According to DFT (PBEsol), LaO6V2Y [Pmn21, orthorhombic] (+1.5% shear, axes [001] and [100]) has a net magnetic moment of 0.40 μB per atom.

According to DFT (PBEsol), copper manganese tin selenide [I-42m, tetragonal] (cell parameters taken from Cu2MnSnS4) has a net magnetic moment of 0.57 μB per atom.